[DFT (r2SCAN)] Pa3N4Te (space group No. 166): density = 10.48 g/cm³, energy above competing phases = 46 meV/atom, cohesive energy = 6.97 eV/atom
[DFT (r2SCAN)] Gd2Mn2O7 (space group Ima2): density = 7.13 g/cm³, energy above competing phases = 48 meV/atom, cohesive energy = 5.95 eV/atom
[r2SCAN+rVV10] La2BiSe (space group No. 166): density = 7.32 g/cm³, cohesive energy = 5.19 eV/atom, states at Fermi level = 0.481 per eV per atom
[r2SCAN+rVV10] Ca3LaSb3 (space group R-3): density = 4.20 g/cm³, energy above competing phases = 134 meV/atom, cohesive energy = 3.94 eV/atom
[DFT (r2SCAN)] AlSi2As (space group No. 122): density = 2.95 g/cm³, energy above competing phases = 373 meV/atom, cohesive energy = 3.89 eV/atom
[DFT (r2SCAN)] Mn9Bi8 (space group P-6m2): density = 8.92 g/cm³, cohesive energy = 2.79 eV/atom, states at Fermi level = 0.396 per eV per atom
[DFT (r2SCAN)] RbZn2VMoO8 (space group No. 14): density = 3.44 g/cm³, energy above competing phases = 17 meV/atom, cohesive energy = 4.97 eV/atom
[DFT (r2SCAN)] MoPd2 (space group C2/m): density = 11.36 g/cm³, energy above competing phases = 88 meV/atom, cohesive energy = 4.60 eV/atom, states at Fermi level = 0.75 per eV per atom
[DFT (r2SCAN)] Ga3Si6N11 (space group No. 189): density = 3.59 g/cm³, energy above competing phases = 172 meV/atom, cohesive energy = 5.38 eV/atom
[r2SCAN+rVV10] BeZrTe (space group No. 63): density = 6.17 g/cm³, cohesive energy = 4.88 eV/atom, states at Fermi level = 0.205 per eV per atom
[DFT (r2SCAN)] Zn29PdO30 (space group No. 8): density = 5.83 g/cm³, energy above competing phases = 44 meV/atom, cohesive energy = 3.76 eV/atom
[DFT (r2SCAN)] K3Cu2GeP3 (space group No. 63): density = 3.27 g/cm³, energy above competing phases = -18 meV/atom, cohesive energy = 3.15 eV/atom
[r2SCAN+U] Sr3MnTi4O12 (space group P42/nmc): density = 5.03 g/cm³, energy above competing phases = 50 meV/atom
[DFT (r2SCAN)] CaY7SbSi3O20 (space group No. 1): density = 4.50 g/cm³, cohesive energy = 6.65 eV/atom
[r2SCAN+rVV10] BaMg3CrO4(PO4)2 (space group P-3): density = 3.75 g/cm³, energy above competing phases = 53 meV/atom, cohesive energy = 5.53 eV/atom
[DFT (r2SCAN)] Mg3Co4ZnGe3Sb (space group No. 129): density = 6.28 g/cm³, energy above competing phases = 66 meV/atom, cohesive energy = 3.46 eV/atom, states at Fermi level = 0.45 per eV per atom
[DFT (r2SCAN)] NdGaGe2O7 (space group P21/c): density = 5.71 g/cm³, energy above competing phases = -11 meV/atom
[DFT-PBEsol] BaLa4Cu4Au (space group No. 63): density = 7.50 g/cm³, energy above competing phases = 60 meV/atom, states at Fermi level = 0.97 per eV per atom
[DFT (r2SCAN)] Mo2CoAs3 (space group No. 194): density = 8.62 g/cm³, energy above competing phases = 27 meV/atom, cohesive energy = 4.36 eV/atom, states at Fermi level = 0.37 per eV per atom
[DFT (r2SCAN)] MnCoPtGe (space group No. 216): density = 11.53 g/cm³, energy above competing phases = 90 meV/atom, cohesive energy = 4.74 eV/atom, states at Fermi level = 0.20 per eV per atom
[DFT (r2SCAN)] SrRuSn4 (space group No. 140): density = 6.86 g/cm³, energy above competing phases = 80 meV/atom, cohesive energy = 3.79 eV/atom, states at Fermi level = 0.34 per eV per atom
[DFT (r2SCAN)] wurtzite-derived Mg2PN3: density = 3.12 g/cm³, energy above competing phases = -244 meV/atom, cohesive energy = 4.65 eV/atom
[r2SCAN+rVV10] Sc2GaHfSe6 (space group C2/m): density = 5.15 g/cm³, energy above competing phases = 90 meV/atom, cohesive energy = 4.93 eV/atom
[r2SCAN+rVV10] Ba2Sr4Cd3Mo3O18 (space group P-3): density = 6.18 g/cm³, energy above competing phases = 13 meV/atom, cohesive energy = 5.40 eV/atom
[r2SCAN+rVV10] CsAsS2 (space group No. 12): density = 3.18 g/cm³, energy above competing phases = 91 meV/atom, cohesive energy = 3.23 eV/atom
[DFT (r2SCAN)] Mo3OS3 (space group R-3): density = 5.08 g/cm³, energy above competing phases = 177 meV/atom, cohesive energy = 4.99 eV/atom
[r2SCAN+rVV10] Cs2MgGeTe4 (space group No. 70): density = 4.34 g/cm³, energy above competing phases = 78 meV/atom, cohesive energy = 2.99 eV/atom
[DFT (r2SCAN)] RhAuSn4 (space group No. 123): density = 9.27 g/cm³, energy above competing phases = 24 meV/atom, states at Fermi level = 0.34 per eV per atom
[DFT (r2SCAN)] CaTa26C27 (space group Fm-3m): density = 13.92 g/cm³, cohesive energy = 8.34 eV/atom, states at Fermi level = 0.257 per eV per atom
[r2SCAN+rVV10] Sr2Mg3Se5 (space group No. 10): density = 3.82 g/cm³, energy above competing phases = 78 meV/atom, cohesive energy = 4.05 eV/atom
[DFT (r2SCAN)] SrNb2O4 (space group Pbcm): density = 5.97 g/cm³, energy above competing phases = -28 meV/atom, cohesive energy = 6.61 eV/atom
[DFT (r2SCAN)] ErLuNi (space group Pnma): density = 10.22 g/cm³, energy above competing phases = 7 meV/atom, states at Fermi level = 0.90 per eV per atom